{"formula": "O-adsorbed ZrN(100) (θ = 7.2 O/nm², initially adsorbate-free surface)", "case": "reaction 1/2 O2(g) → O(surface), in-plane supercell area: 0.84 nm2", "xc": "r2SCAN+rVV10", "remark": "not checked against measurements; a rebuilt layer, which a real surface needn't reach; the slab may be too thin", "mean reaction energy (from zero up to this coverage) [eV]": -4.37, "mean reaction energy (from 4.8 per nm² up to this coverage) [eV]": -4.48}
{"formula": "Rh substituting for one Pt atom at a depth of 4.0 Å in Si-terminated PtSi(011)", "case": "unit cell with b < a < c", "xc": "rev-vdW-DF2", "height of Rh above the clean surface's top atoms [Å]": -3.96, "displacement of Rh from the lattice site [Å]": 0.02, "distance from Rh to the nearest Si [Å]": 2.37, "distance from Rh to the nearest Pt [Å]": 2.87, "Bader charge of Rh [e]": -0.76, "largest displacement of a host atom [Å]": 0.07}
{"formula": "gaseous Al(iPr)", "case": "name: isopropylaluminium", "xc": "G0W0@ωB97X-D3(BJ)//ωB97X-D3(BJ)", "binding energy of occupied level 1 (counted from the highest, with levels of like energy grouped) [eV]": 7.6}
{"formula": "CdMg3Te4", "sg": "P-43m", "case": "Co_Mg, alloy with an ordered atomic arrangement", "xc": "r2SCAN+rVV10", "unpaired electrons (charge +1)": 4, "unpaired electrons (charge 0)": 3, "unpaired electrons (charge -1)": 2, "local moment on the Co atom (charge +1, in its PAW sphere) [μB]": 2.51, "local moment on the Co atom (charge 0, in its PAW sphere) [μB]": 2.41, "local moment on the Co atom (charge -1, in its PAW sphere) [μB]": 1.86}
{"formula": "reaction Ni(acac)2* → Ni(acac)* + acac* on Ni/Si-terminated NiSi(111) precovered with 2.6 Si per nm²", "case": "1.54 nm² cell, acac: acetylacetonate", "xc": "r2SCAN+rVV10//rev-vdW-DF2", "remark": "the same calculation in rev-vdW-DF2 missed its lab check on clean surfaces' barriers; DFT didn't follow the whole path", "activation barrier from the adsorbed reactant [eV]": 0.09, "energy of the transition state relative to the gas-phase reactant [eV]": -2.28}
{"formula": "diamond(111), with one H on each top C atom, after adsorbing 2.3 H per nm²", "case": "removal of one surface atom as CH(g), in-plane supercell area: 0.88 nm2", "xc": "r2SCAN+rVV10", "remark": "not checked against measurements; a rebuilt layer, which a real surface needn't reach; an upper bound", "removal energy (at the easiest site found, with any ligands taken from the surface) [eV]": 10.04}
{"formula": "reaction Rh(MeCp)* + O* → Rh* + cyclo[C(CH3)(O)CHCHCHCH]* on Rh(100)", "xc": "harmonic transition-state theory on optB88-vdW//rev-vdW-DF2", "remark": "the same calculation in rev-vdW-DF2 missed its lab check on barriers; a ligand is bound by another atom than usual; an adsorbate's ring lies on the surface, and has nearly left its metal; the saddle is only one stage's, and another may be higher; DFT didn't follow the whole path", "log10 of the forward rate constant in s⁻¹ (200 °C, per site at unit coverages)": -6.0, "log10 of the forward rate constant in s⁻¹ (300 °C, per site at unit coverages)": -2.7, "log10 of the forward rate constant in s⁻¹ (400 °C, per site at unit coverages)": -0.4}
{"formula": "amorphous oxide of Ga and Zn in the atomic ratio 2:1", "case": "Ga atom (neighbours O at 1.83, 1.88 and 1.90 Å; H at 1.56 Å; nearest metal Ga at 3.00 Å; 1.56 Å from the defect) at interstitial H (charge -1; as H on metal; nearest metals Ga at 1.6 Å, Ga at 2.7 Å, Zn at 3.0 Å, Zn at 3.0 Å and Ga at 3.1 Å)", "xc": "HSE06 ΔSCF on r2SCAN geometries", "remark": "not checked against measurements; a learned potential made the glass; usually not the lowest form at this charge; without the cell's charged background, about 0.2 eV higher per unit of positive charge", "core-level Ga 2p binding-energy shift (relative to its element's mean in the defect-free film) [eV]": -0.51}
{"formula": "excess Ag atom dissolved in OSG (SiCOH) with 1 methyl : 3 Si", "case": "in the 0 charge state, mean over the most stable site of each cell", "xc": "r²SCAN", "remark": "this method missed its lab check; the glass is a bond-switching model", "distance from Ag to its nearest atom [Å]": 2.88}
{"formula": "the gas-phase silylation MoCl4 + Si2Cl6 → Mo(SiCl3)Cl3 + SiCl4", "xc": "ωB97X-D3(BJ)", "Mo-Cl distance (reacting bond in the first reactant) [Å]": 2.22, "Mo-Cl Mayer bond order (reacting bond in the first reactant)": 1.12, "Hirshfeld charge on the Mo in the first reactant [e]": 0.61, "Si-Si distance (reacting bond in the second reactant) [Å]": 2.31, "Si-Si Mayer bond order (reacting bond in the second reactant)": 0.90, "Hirshfeld charge on the Si at the reaction site in the second reactant [e]": 0.24}
{"formula": "alpha-cristobalite SiO2 (101) (fluorine coverage: 4.9 atoms/nm²)", "case": "one impact of a neutral 25 eV Ar atom, perpendicular impact on a slab at 0 K, lateral offsets of 0.67 Å from F lying 0.9 Å above the uppermost host atom and 1.21 Å from Si lying 0.6 Å below it, depth positive below that atom", "xc": "r2SCAN molecular dynamics", "remark": "one trajectory, not a mean", "depth of the projectile (at 1.2 fs) [Å]": -4.07, "depth of the projectile (at 7.1 fs) [Å]": -3.42, "depth of the projectile (at 13 fs) [Å]": -2.78, "depth of the projectile (at 20.4 fs) [Å]": -2.08, "depth of the projectile (at 31.6 fs) [Å]": -1.48, "depth of the projectile (at 42.7 fs) [Å]": -1.07}
{"formula": "aqueous equilibrium [Y(C3H2O4)(H2O)5]⁺ + C3H2O4²⁻ ⇌ [Y(C3H2O4)2(H2O)5]⁻", "case": "ligand, in any protonation state: malonate", "xc": "PBE0-D3(BJ)/SMD//B3LYP-D4 with 12 explicit outer waters", "remark": "the same calculation in ωB97M-V/SMD missed its lab check; the method's mean absolute error on like measurements is 3.3 log units", "log10 of the binding constant at 25 °C": 1.8}
{"formula": "β-Si3N4(0001) slab carrying 6.0 OH and 6.0 NH per square nanometer", "case": "one impact of a neutral 25 eV Ar atom, incident along the normal, on a line that passes 1.51 Å from H 1.1 Å above the top and 0.44 Å from H 0.5 Å above the top, slab at 0 K", "xc": "r2SCAN molecular dynamics", "remark": "one trajectory, not a mean", "kinetic energy of the atoms that stay (at the run's end, after 277 fs) [eV]": 4.25, "gain in potential energy (at the run's end, after 277 fs) [eV]": 5.17, "energy carried off by the damping that stands for the surrounding solid (at the run's end, after 277 fs) [eV]": 11.39}
{"formula": "nickel monoaluminide", "sg": "Pm-3m", "case": "vacancy-assisted vanadium migration, substitutional on the Ni site, paired with V_Ni", "xc": "r²SCAN", "remark": "this method missed its lab check; an upper bound", "activation energy of diffusion at a fixed vacancy concentration [eV]": 2.78}
{"formula": "amorphous oxide of In and Ga in the atomic ratio 1:5", "case": "O atom (bonded to 3 Ga; 2.77 Å from the defect) at an O vacancy holding one H (charge -1; as H on metal; the missing O was bonded to 3 Ga; nearest metals Ga at 1.7 Å, Ga at 1.8 Å, Ga at 2.2 Å, In at 3.2 Å and Ga at 3.4 Å)", "xc": "r²SCAN", "remark": "such values missed their lab check; a learned potential made the glass; metals trap two of the electrons, and in HSE06 such forms are almost never as stable as charge +1", "quadrupole coupling C_Q of ¹⁷O [MHz]": 6.83, "field-gradient asymmetry η": 0.13}
{"formula": "Si2N2O", "sg": "Cmc21", "case": "Cr on Si's site, net spin 2 μB at charge 0 and 3 μB at charge -1", "xc": "HISS", "mass-weighted displacement ΔQ between the charge states (0/-1) [amu^½ Å]": 2.00, "largest displacement of an atom between the charge states (0/-1) [Å]": 0.32}
{"formula": "tungsten", "sg": "Im-3m", "case": "periodically ordered alloy containing 1 Te_W per 16 W lattice sites, neutral W15Te supercell, space group Pm-3m, uniaxial tension along [100], transverse stresses relaxed", "xc": "r²SCAN", "transverse strain (perpendicular to the load and to [010], at 1% tensile strain) [%]": -0.3, "transverse strain (perpendicular to the load and to [010], at 2.5% tensile strain) [%]": -0.8, "transverse strain (perpendicular to the load and to [010], at 5% tensile strain) [%]": -1.6, "transverse strain (perpendicular to the load and to [010], at 7.5% tensile strain) [%]": -2.3, "transverse strain (perpendicular to the load and to [010], at 10% tensile strain) [%]": -3.1, "transverse strain (perpendicular to the load and to [010], at 12.5% tensile strain) [%]": -3.9}
{"formula": "hydroxylated monoclinic ZrO2(001) surface (7.5 bridging OH/nm²)", "case": "C atom (in C4H10Al; bonded to 2 H, C and Al; one of 2 alike) of the adsorbed product of the step O-H* + AlEt3 → O-AlEt2* + C2H6, 0.93 nm⁻² coverage", "xc": "HSE06 ΔSCF on r2SCAN+rVV10 geometries", "remark": "its lab check passed, but had no case like this; the product may have lower forms", "core-level C 1s binding energy (from the vacuum level of the adsorbate-free surface, calibrated to one measured line) [eV]": 288.05}
{"formula": "otherwise hydrogen-terminated Si(110) surface", "case": "band of the Si-H stretch of SiH bonded to Ge and two Si (one mode per cell) at the reacting site before the step Br* + H* → HBr(g) (at two bonded surface atoms (Ge-Br and Ge-H)), slab model with a cell area of 1.3 nm²", "xc": "GGA-PBEsol", "remark": "not checked against measurements", "infrared intensity (per cell, field normal to the surface) [km/mol]": 4.2}
{"formula": "titanium silicon carbide", "sg": "P6_3/mmc", "case": "O at a vacancy trap on the C sublattice, O adjacent to 6 Ti, relative to the defect-free crystal and gas-phase O2, pure C as reservoir for the removed C", "xc": "PBEsol on rescaled r2SCAN geometries", "remark": "not checked against measurements", "solution energy (without zero-point energy) [eV]": -3.65, "solution energy (with zero-point energy from r2SCAN) [eV]": -3.62}
{"formula": "Rh substituted for one Ta atom 0.6 Å beneath the N-terminated (10-11) surface of ε-TaN", "xc": "r2SCAN+rVV10 on rescaled rev-vdW-DF2 geometries", "remark": "the same calculation in rev-vdW-DF2 missed its lab check on pure metals; reference state: metastable, as a structure with a displaced host atom lies lower", "segregation energy (from the like site 3.7 Å deep, negative if this site is favored) [eV]": -2.82}
{"formula": "reaction Al(EtCp)(CH3)2* → Al(CH3)2* + (EtCp)* on Al/Ru-terminated RuAl(110)", "xc": "RPBE//rev-vdW-DF2", "remark": "this method puts whole depositions too far uphill; an adsorbate's ring lies on the surface, and has nearly left its metal", "reaction energy (each species adsorbed separately) [eV]": -0.70}
{"formula": "α-Ga2O3", "sg": "R-3c", "case": "interstitial Zn, charge +2, no free-carrier scattering, 1e20 defects/cm³, averaged over directions", "xc": "HSE06 (partly with r2SCAN force constants) + T-matrix and Boltzmann transport", "remark": "the same calculation in r2SCAN missed its lab check on dopants that give free carriers; the defect's scattering is probably a little low", "lattice thermal conductivity at 300 K (free paths limited by boundaries to 20 nm) [W/(m K)]": 4.86, "lattice thermal conductivity at 300 K (free paths limited by boundaries to 100 nm) [W/(m K)]": 6.96, "lattice thermal conductivity at 300 K (free paths limited by boundaries to 1000 nm) [W/(m K)]": 9.92}
{"formula": "amorphous oxide of In and Zn in the atomic ratio 1:5", "case": "O atom (bonded to 4 Zn; 3.43 Å from the defect) at an O vacancy (charge 0; the missing O was bonded to 4 Zn; nearest metals Zn at 1.7 Å, Zn at 1.8 Å, Zn at 1.9 Å, Zn at 2.1 Å and Zn at 3.2 Å)", "xc": "HSE06 on r2SCAN geometries", "remark": "such values missed their lab check; a learned potential made the glass; it may ionize in a larger cell; the sign means little, as η is near 1", "quadrupole coupling C_Q of ¹⁷O [MHz]": -1.62}
{"formula": "amorphous oxide of In and Ga in the atomic ratio 3:1", "case": "In atom (bonded to 6 O; 2.59 Å from the defect) at interstitial H (charge -1; as a hydroxyl; nearest metals In at 2.6 Å, In at 2.6 Å, In at 3.0 Å, In at 3.0 Å and Ga at 3.2 Å)", "xc": "HSE06 on r2SCAN geometries", "remark": "such values missed their lab check, which had only other elements; a learned potential made the glass; it may ionize in a larger cell; metals trap two of the electrons, and in HSE06 such forms are almost never as stable as charge +1; includes a lasting rearrangement of the glass", "quadrupole coupling C_Q of ¹¹⁵In [MHz]": 197}
{"formula": "gaseous SiF3(hfac)", "case": "name: trifluoro(hexafluoroacetylacetonato)silane", "xc": "G0W0@ωB97X-D3(BJ)//ωB97X-D3(BJ)", "binding energy of occupied level 7 (counted from the highest, with levels of like energy grouped) [eV]": 16.0, "binding energy of occupied level 8 (counted from the highest, with levels of like energy grouped) [eV]": 16.7, "binding energy of occupied level 9 (counted from the highest, with levels of like energy grouped) [eV]": 17.1, "binding energy of occupied level 10 (counted from the highest, with levels of like energy grouped) [eV]": 17.6, "binding energy of occupied level 11 (counted from the highest, with levels of like energy grouped) [eV]": 17.6, "binding energy of occupied level 12 (counted from the highest, with levels of like energy grouped) [eV]": 17.8}
{"formula": "ZB gallium arsenide", "case": "N_i, spin-polarized, total moment 0 μB at charge state +1 and 1 μB at charge state 0, not the lowest-energy structure but a metastable one at charge state +1", "xc": "DD-r2SCAN", "remark": "one charge would lose its carrier to a band; such values missed their lab check", "relaxation energy (charge +1, from the geometry of charge 0) [eV]": 0.07, "Huang Rhys factor (charge +1, from the geometry of charge 0)": 3.4, "effective phonon energy (charge +1, along the +1/0 configuration coordinate) [meV]": 20, "relaxation energy (charge 0, from the geometry of charge +1) [eV]": 0.09, "Huang Rhys factor (charge 0, from the geometry of charge +1)": 3.7, "effective phonon energy (charge 0, along the +1/0 configuration coordinate) [meV]": 22}
{"formula": "adsorbate-free Al (111) facet", "case": "O atom (bonded to C and Si, and to Al of the surface) of intact adsorbed Si(OEt)4, 0.91 nm⁻² coverage", "xc": "PBEsol ΔSCF on r2SCAN+rVV10 geometries", "remark": "its lab check passed, but had no case like this", "core-level O 1s binding energy (from the Fermi level, calibrated to one measured line) [eV]": 533.58}
{"formula": "HZO", "sg": "Pc", "case": "N_i, spin-polarized, total moment 0 μB at charge state +3 and 1 μB at charge state +2, not the lowest-energy structure but a metastable one at charge state +3", "xc": "r²SCAN", "remark": "a lower electronic state was found; the host also self-traps holes; such energies were too low in their lab check", "vertical photoionization energy (hole release from charge +3) [eV]": 1.70}
{"formula": "H-terminated Ge(100)-(2×1) (one H per dimer atom)", "case": "etch step (*Ge)2(*GeH)GeF + HF(g) + H2O(g) → (*Ge)2GeF2 + *GeH2 + H2O(g) (HF breaking the Ge-Ge dimer bond, with H2O as the proton's relay), lateral cell size: 1.28 nm²", "xc": "HSE06-D3(BJ)//r2SCAN+rVV10", "remark": "not checked against measurements", "co-adsorption energy of both molecules before reaction (negative if bound) [eV]": -0.98}
{"formula": "initially bare Ta(110), after adsorbing 13.0 O per nm²", "case": "0.92 nm² cell", "xc": "r2SCAN+rVV10", "remark": "from a provisional projection", "mean O-Ta ICOHP (added O bonded to 3 Ta) [eV]": -4.83, "mean O-Ta bond order ICOBI (added O bonded to 3 Ta)": 0.58}
{"formula": "gas-phase dissociative electron attachment e⁻ + MgH(NEt2) → MgH⁻ + NEt2", "xc": "r2SCAN-D4//ωB97X-D3(BJ)", "remark": "not checked against measurements", "thermochemical threshold energy at 0 K [eV]": 2.07}